Calculated properties

formula & symmetry & system & experimental value & functional & remark & result \\
\hline
ErSeF & P4/nmm, #129 & - & - & HSE & - & DOS within ~0.2 eV of EF 1.201 states/eV per atom; electron spin polarization in an energy window around EF -90.04 %; maximum site-projected spin moment 2.738 μB \\
MoNiAl & P-6m2, #187 & - & - & HSE & doubtful & net spin moment 0.51 μB/atom \\
Sr2Bi2O7 & Imma, #74 & - & - & GGA-PBEsol & - & effective mass of electrons 0.26 m0 \\
Zr5Ru3 & P4/mmm, #123 & under uniaxial strain of -0.75% in the [110] direction & - & r²SCAN & - & a-axis length 3.273 Å; lattice constant c 13.86 Å; volumetric mass density 8.494 g/cm³; avg. NN distance rNN 2.814 Å; min. Zr–1NN distance 2.812 Å; longest Zr–X distance (X = first-shell neighbor) 3.694 Å \\
chalcostibite copper antimony disulfide & - & uniaxial strain ∥ [001]: +1%, transverse dimensions constant & unstrained CuSbS2 (Pnma): band gap 1.5 eV & GW (G₀W₀@r²SCAN) & - & calculated energy gap 1.14 eV \\
LaYBiTe & Cm, #8 & - & - & SOGGA & - & calculated energy gap 0.00 eV \\
Au2In3 & P-3m1 & - & - & r²SCAN+SOC & - & volume 23.0 Å³/atom \\
Ga5P2As3 & C2 & - & - & GGA-PBEsol & - & formation energy per atom -0.35 eV/atom \\